First-principles data

With transition-state theory on HSE06-D3(BJ)//r2SCAN+rVV10, we obtain for the reaction O-H* + HfCl4 → O-HfCl3* + HCl at a full inhibitor layer of p-toluidine (bound by toluidine + OH* → C7H8N* + H2O; 4.2 per nm²) on a-HfO2 (6.7 OH/nm²) (A = 1.19 nm², P = 10 Pa) (remark: not checked against measurements; an unconfirmed saddle; one patch of a glass that a learned potential made; other bonds change too; with estimated vibrations) a log10 of the rate constant from the adsorbed state in s⁻¹ at 250 °C of -2.7. With transition-state theory on ωB97M-V//r2SCAN+rVV10, we obtain for the reaction O-[C3H9Si]* + TiI4 → O-TiI3* + [C3H9Si]I at a full inhibitor layer of (dimethylamino)trimethylsilane (bound by SiMe3(NMe2) + H* → SiC3H9* + C2H7N; 2.8 per nm²) on a-SiO2 (4.1 OH/nm²) (A = 1.45 nm², P = 10 Pa) (remark: not checked against measurements; one patch of a glass that a learned potential made; the slab has a lower form; with estimated vibrations) a log10 of the rate constant from the adsorbed state in s⁻¹ at 400 °C of -4.2.